Computed values

Ba7Tl3O2 in Cmmm
functional: r²SCAN
net magnetic moment μ: 0.05 Bohr magnetons per atom

La₂NH₃ in C2/m, no. 12
functional: r2SCAN shifted to the HSE06 gap
theoretical E_onset − Eg: 0.27 eV
direct absorption edge (α = 10 μm⁻¹): 2.91 eV
direct absorption coefficient at 589 nm: 0.00 per μm
ideal PCE at 0.5 μm absorber thickness (direct transitions only): 8.0 %